| Formula | System | Functional | Resulting in-plane strain in the transverse direction [%] |
|---|---|---|---|
| ordered W0.5Mo0.5Te2 | two-dimensional (2D) nanosheet, uniaxial Δa/a_0 = -2%, with a the shortest lattice vector | DFT-PBEsol | 0.804 |
| antimony oxysulfide | two-dimensional (2D) nanosheet, uniaxial ΔL/L_0 = +4.8% along the in-plane direction orthogonal to a shortest lattice vector | DFT-r2SCAN | -0.608 |
| TaWS4 | two-dimensional (2D) nanosheet, uniaxial ΔL/L_0 = -0.75% along the in-plane direction orthogonal to a shortest lattice vector | DFT-PBEsol | 0.193 |
| In3GaTe2Se2 | two-dimensional (2D) nanosheet, uniaxial ΔL/L_0 = +2% along the in-plane direction orthogonal to a shortest lattice vector | DFT-PBEsol | -0.485 |
| HfZrSn2Se8 | sheet, -1.2% uniaxial strain in its plane, at right angles to a shortest lattice vector | DFT-PBEsol | 0.250 |
| InTeI | two-dimensional (2D) nanosheet, uniaxial Δa/a_0 = +1.5%, with a the shortest lattice vector | DFT-PBE | -0.399 |
| CoC2N2S2 | two-dimensional (2D) nanosheet, uniaxial ΔL/L_0 = +1.5% along the in-plane direction orthogonal to a shortest lattice vector | DFT-PBE | -0.329 |
| ordered Sn0.75Ge0.25S2 | two-dimensional (2D) nanosheet, uniaxial Δa/a_0 = +3%, with a the shortest lattice vector | DFT-PBEsol | -0.757 |
| BiSbTe3 | two-dimensional (2D) nanosheet, uniaxial ΔL/L_0 = -1.5% along the in-plane direction orthogonal to a shortest lattice vector | DFT-PBEsol | 0.411 |
| Hf2PtS5Se | two-dimensional (2D) nanosheet, uniaxial ΔL/L_0 = +2% along the in-plane direction orthogonal to a shortest lattice vector | DFT-PBE | -0.266 |
| SnPt2S2Te3Se | sheet, +1.2% uniaxial strain along a shortest lattice vector | DFT-r2SCAN | -0.277 |
| TaTeSe | two-dimensional (2D) nanosheet, uniaxial ΔL/L_0 = +2.4% along the in-plane direction orthogonal to a shortest lattice vector | DFT-r2SCAN | -0.706 |
| SnGeSeTe | two-dimensional (2D) nanosheet, uniaxial ΔL/L_0 = +0.8% along the in-plane direction orthogonal to a shortest lattice vector | DFT (LDA) | -0.391 |
| ordered WSe1.5Te0.5 | two-dimensional (2D) nanosheet, uniaxial ΔL/L_0 = +2.25% along the in-plane direction orthogonal to a shortest lattice vector | DFT-PBE | -0.380 |
| YCI | sheet, +1.5% uniaxial strain in its plane, at right angles to a shortest lattice vector | DFT (LDA) | -0.149 |
| molybdenum trioxide | two-dimensional (2D) nanosheet, uniaxial ΔL/L_0 = -1% along the in-plane direction orthogonal to a shortest lattice vector | DFT-PBE | 0.142 |
| NbMoS3Se | two-dimensional (2D) nanosheet, uniaxial Δa/a_0 = -0.75%, with a the shortest lattice vector | DFT-PBE | 0.194 |
| W2Mo2S5Se3 | two-dimensional (2D) nanosheet, uniaxial ΔL/L_0 = +1.2% along the in-plane direction orthogonal to a shortest lattice vector | DFT-r2SCAN | -0.261 |
| GeSe | sheet, +2.4% uniaxial strain along a shortest lattice vector | DFT-PBEsol | -1.552 |
| SnPt2SSe5 | two-dimensional (2D) nanosheet, uniaxial ΔL/L_0 = +1% along the in-plane direction orthogonal to a shortest lattice vector | DFT-PBE | -0.203 |
| HfTiSe4 | sheet, +4% uniaxial strain along a shortest lattice vector | DFT-PBE | -0.793 |
| HfSnS2Se2 | two-dimensional (2D) nanosheet, uniaxial Δa/a_0 = +1%, with a the shortest lattice vector | DFT-PBE | -0.284 |
| BiSb5Se3Te6 | two-dimensional (2D) nanosheet, uniaxial Δa/a_0 = -1.5%, with a the shortest lattice vector | DFT-PBEsol | 0.354 |
| ordered W0.5Mo0.5S2 | two-dimensional (2D) nanosheet, uniaxial Δa/a_0 = +1.5%, with a the shortest lattice vector | DFT-PBE | -0.352 |
| VSnS4 | two-dimensional (2D) nanosheet, uniaxial ΔL/L_0 = +1% along the in-plane direction orthogonal to a shortest lattice vector | DFT-PBEsol | -0.299 |
| ordered MoSe0.5Te1.5 | two-dimensional (2D) nanosheet, uniaxial Δa/a_0 = +0.5%, with a the shortest lattice vector | DFT-PBE | -0.116 |
| SnPt3S2Se6 | two-dimensional (2D) nanosheet, uniaxial Δa/a_0 = +1.6%, with a the shortest lattice vector | DFT-PBE | -0.368 |
| As4P3Br3 | two-dimensional (2D) nanosheet, uniaxial Δa/a_0 = -1.2%, with a the shortest lattice vector | DFT-PBE | 0.180 |
| ordered SnS0.5Se0.5 | two-dimensional (2D) nanosheet, uniaxial ΔL/L_0 = +0.8% along the in-plane direction orthogonal to a shortest lattice vector | DFT-PBE | -0.314 |
| ZrTiS2Se2 | sheet, +2% uniaxial strain along a shortest lattice vector | DFT-PBEsol | -0.389 |
| TiSnSSe3 | two-dimensional (2D) nanosheet, uniaxial Δa/a_0 = -2%, with a the shortest lattice vector | DFT-PBE | 0.940 |
| MgCdCl4 | sheet, -1% uniaxial strain in its plane, at right angles to a shortest lattice vector | DFT-PBEsol | 0.335 |